compound, space group, case, functional, remark, result, expt.
monoclinic FeCrMn2Mo2, #12, -, DFT (PBEsol), -, volume 12.0 Å³ per atom, -
(1 0 0)-oriented tetragonal Co3RhMn4 surface, #139, 4.0 Å thick, r2SCAN+rVV10, -, net moment 2.94 μB per atom, -
Zn3S2Te, Imm2, "(010) surface, 11.9 Å film", MS1, -, ionization potential 5.14 eV, -
Nb2W2CN3, P3m1, "Bi substituting for W (site 1 of 4), 25% Bi", SCAN+rVV10, -, density of states within about 0.4 eV of the Fermi level 0.267 states/eV per atom, -
(0 0 1)-oriented orthorhombic GeSi2 surface, #53, H-terminated 8.3 Å slab, sX-LDA, -, electron affinity 3.61 eV, -
Mg3HgZn2Te6, P3m1, "Ag substituting for Hg, 1 in 4", r2SCANh, -, computed gap between filled and empty levels 0.000 eV, -
triclinic Al3Co, #2, "neutral Co(Al) defect (site 1 of 7), 32-atom supercell", DFT (PBEsol), -, density of states within about 0.4 eV of the Fermi level 0.414 states/eV per atom; spin polarisation near the Fermi level -10.11 %; net spin moment of the cell 0.768 μB; largest spin moment on one atom 0.649 μB, -
monoclinic ZnAg4, #12, -, vdW-DF3-opt2, -, density of states within about 0.2 eV of the Fermi level 0.272 states/eV per atom, -
orthorhombic AlAuY, #62, -, DFT (PBEsol), -, density of states within about 0.4 eV of the Fermi level 0.540 states/eV per atom, -
orthorhombic AlGa2Au3, #59, -, DFT (r2SCAN), -, density of states within about 0.4 eV of the Fermi level 0.273 states/eV per atom, -
orthorhombic MoWSSe3, #25, "Cl(S) defect, 1/8 substitution", rVV10, -, net spin moment of the cell 1 μB; largest spin moment on one atom 0.372 μB, -
tetragonal IrCs2FCl5, #107, "neutral V(Cl) defect (site 2 of 2), 36-atom supercell", DFT (r2SCAN), "doubtful: the cells may differ in a second way, such as a distortion that only some of them made, so their differences needn't come from the stated change", density of states within about 0.4 eV of the Fermi level 0.343 states/eV per atom; spin polarisation near the Fermi level -63.08 %, -
monoclinic Ni2Co3Fe, #12, -, HSE12s, -, net moment 1.92 μB per atom, -
Sr2Pt3AgAl4, P-4m2, "neutral Sr vacancy, 30-atom cell, from the pure elements", DFT (r2SCAN), -, defect formation energy 3.15 eV, -
orthorhombic PtRh6Mn, #47, "neutral H(i) defect, 32-atom supercell, elemental reference states", DFT (r2SCAN), -, defect formation energy 0.10 eV, -
monoclinic TaHf2SSe5, #8, "two-dimensional crystal, 1L", BEEF-vdW, -, computed band gap 0.00 eV, -
(11-20)-oriented rhombohedral TlLiKSb surface, #160, 4.7 Å thick, N12, -, ionization potential 3.36 eV, -
(0 0 1)-oriented orthorhombic NiIr2 surface, #62, 7.9 Å thick, PET-OMat-S (machine-learned potential), -, surface energy 2.32 J/m², -
hexagonal tungsten silicide, #180, -, PET-OMAD-S (machine-learned potential), -, energy of formation -0.39 eV per atom, WSi2 (I4/mmm): formation enthalpy -0.317 eV/atom
Zr3IrNi2Zn3, P-62m, "Co substituting for Ni, 1 in 6", vdW-DF3-opt1, -, density of states within about 0.4 eV of the Fermi level 0.736 states/eV per atom, -
(11-20)-oriented rhombohedral Cd4BeSSe4 surface, #160, 6.2 Å thick, DFT (PBEsol), -, ionization potential 5.76 eV, -
gamma-Ta2Ba4O9, #176, "Na(Ba) defect (site 2 of 3), 1/8 substitution", DFT (r2SCAN), doubtful, net spin moment of the cell 1 μB; largest spin moment on one atom 0.106 μB, -
(11-20)-oriented rhombohedral CrTi3N4 surface, #166, 5.9 Å thick, DFT (PBEsol), doubtful, net moment 0.04 μB per atom, -
monoclinic Al4PbV7C4, #8, two dopants in close proximity, rev-vdW-DF2, doubtful: it includes the strain energy of another functional's geometry, interaction energy of the pair (negative for attraction) -3.049 eV, -
cubic GaRhHfMg, #216, -, hybrid DFT (HSE06), -, density of states within about 0.4 eV of the Fermi level 0.347 states/eV per atom, -
triclinic CaSb2S4, #1, "neutral S(i) defect, 28-atom supercell, elemental reference states", DFT (PBEsol), -, defect formation energy 0.41 eV, -
(11-20)-oriented hexagonal calcium nitride chloride surface, #194, 9.0 Å thick, DFT-LDA, doubtful: the result may owe much to the strain of another method's geometry, electron affinity 2.37 eV, -
tetragonal IrSc2O6, #136, -, TM, -, density of states within about 0.4 eV of the Fermi level 0.601 states/eV per atom, -
GaAl3N3Sb, -, sheet, TM, doubtful, density of states within about 0.4 eV of the Fermi level 0.139 states/eV per atom, -
hexagonal In6Au4Ba, #187, "neutral H(i) defect, 33-atom supercell, elemental reference states", SOGGA, doubtful: it includes the strain energy of another functional's geometry, defect formation energy 0.30 eV, -
trigonal SnGe3C2, #156, "neutral V(C) defect (next to 1 Ge and 3 Sn), 24-atom supercell", WC, -, density of states within about 0.4 eV of the Fermi level 0.233 states/eV per atom, -
(0 1 0)-oriented orthorhombic RuTiSi surface, #62, 5.9 Å thick, DFT (r2SCAN), -, surface energy 2.56 J/m², -